First-principles data

Compound & Symmetry & Theory & Result \\
\hline
Rb$_{2}$FeIF$_{6}$ & I4/mmm & r²SCAN+U & VB1–VB2 splitting in the spin channel of the VBM 0.17 eV \\
Tl$_{2}$MgMnO$_{6}$ & R3 & r2SCAN & VB1–VB2 splitting in the spin channel of the VBM 0.00 eV \\
Mg2TaWO6 & R3 & r²SCAN+U & VB1–VB2 splitting in the spin channel of the VBM 0.00 eV \\
Mg$_{30}$ZnFeO$_{32}$ & P4/mmm & r²SCAN+U & VB1–VB2 splitting in the spin channel of the VBM 1.86 eV; ΔE to VB top of opposite spin 0.79 eV \\
Cs$_{3}$TlCa$_{2}$Br$_{9}$ & P$\bar{3}$m1 & r²SCAN+rVV10 & VB1–VB2 splitting in the spin channel of the VBM 1.16 eV \\
K$_{3}$LiPu$_{2}$O$_{6}$ & C2/m & r2SCAN & VB1–VB2 splitting in the spin channel of the VBM 0.00 eV \\
RbLaMnS$_{3}$ & Cmcm & r²SCAN+rVV10 & VB1–VB2 splitting in the spin channel of the VBM 0.00 eV \\
Sr$_{2}$YPuO$_{6}$ & P2$_{1}$/c & r2SCAN & VB1–VB2 splitting in the spin channel of the VBM 0.00 eV \\
Sr$_{4}$LaMn$_{5}$O$_{13}$ & Pm & r²SCAN+U & VB1–VB2 splitting in the spin channel of the VBM 0.52 eV \\
CsOsH2Br8 & P-1 & r²SCAN+rVV10 & VB1–VB2 splitting in the spin channel of the VBM 0.00 eV \\
Tl$_{3}$Bi$_{2}$NpS$_{6}$ & C2/m & r²SCAN+rVV10 & VB1–VB2 splitting in the spin channel of the VBM 0.11 eV \\
CaCo2O4 & I41/a & r²SCAN+U & VB1–VB2 splitting in the spin channel of the VBM 0.08 eV \\
Fe(SeO$_{4}$)F & P$\bar{1}$ & r²SCAN+U & VB1–VB2 splitting in the spin channel of the VBM 0.03 eV \\
ZnMnF$_{4}$ & Cc & r²SCAN+U & VB1–VB2 splitting in the spin channel of the VBM 0.38 eV \\
KBa$_{2}$CoO$_{4}$ & I4/mmm & r²SCAN+U & VB1–VB2 splitting in the spin channel of the VBM 0.43 eV \\
AgCmTe$_{2}$ & P$\bar{4}$2$_{1}$m & r²SCAN+rVV10 & VB1–VB2 splitting in the spin channel of the VBM 0.05 eV \\
Ru$_{4}$O$_{3}$F$_{9}$ & P1 & r2SCAN & VB1–VB2 splitting in the spin channel of the VBM 0.05 eV \\
La$_{2}$MnScS$_{6}$ & P2$_{1}$/c & r2SCAN & VB1–VB2 splitting in the spin channel of the VBM 0.03 eV \\
monoclinic ErCu(TeO3)2Br & P2_1/c & r2SCAN & VB1–VB2 splitting in the spin channel of the VBM 0.00 eV \\
β-titanium tribromide & - & r²SCAN+U+rVV10 & VB1–VB2 splitting in the spin channel of the VBM 0.00 eV \\
K$_{4}$Ru$_{2}$H$_{7}$P$_{4}$O$_{18}$ & P2$_{1}$/c & r2SCAN & VB1–VB2 splitting in the spin channel of the VBM 0.00 eV; ΔE to VB top of opposite spin 0.62 eV \\
SrCa3Mn2O8 & P4mm & r²SCAN+U & VB1–VB2 splitting in the spin channel of the VBM 0.00 eV \\
Sr$_{4}$FeNbO$_{8}$ & Cmmm & r²SCAN+U & VB1–VB2 splitting in the spin channel of the VBM 0.48 eV \\
Li$_{3}$AgNp$_{2}$S$_{6}$ & C2/m & r2SCAN & VB1–VB2 splitting in the spin channel of the VBM 0.02 eV \\
AmHf(BO$_{3}$)$_{2}$ & R$\bar{3}$c & r2SCAN & VB1–VB2 splitting in the spin channel of the VBM 0.00 eV \\
CsBa2Cr2H11 & I4/mmm & r2SCAN & VB1–VB2 splitting in the spin channel of the VBM 0.00 eV \\
NiCr$_{3}$(PO$_{4}$)$_{4}$ & Pm & r²SCAN+U & VB1–VB2 splitting in the spin channel of the VBM 0.00 eV \\
Rb$_{2}$NbI$_{2}$Cl$_{4}$ & Fmmm & r²SCAN+rVV10 & VB1–VB2 splitting in the spin channel of the VBM 1.31 eV \\
Cs2Rb2RuO4 & C2/m & r2SCAN & VB1–VB2 splitting in the spin channel of the VBM 0.00 eV \\
AmB$_{4}$O$_{7}$ & Pmn2$_{1}$ & r2SCAN & VB1–VB2 splitting in the spin channel of the VBM 0.00 eV \\
Ca$_{2}$MnGaS$_{5}$ & Cmc2$_{1}$ & r2SCAN & VB1–VB2 splitting in the spin channel of the VBM 0.00 eV \\
Rb$_{2}$OsBr$_{6}$ & I4/mmm & r²SCAN+rVV10 & VB1–VB2 splitting in the spin channel of the VBM 0.44 eV \\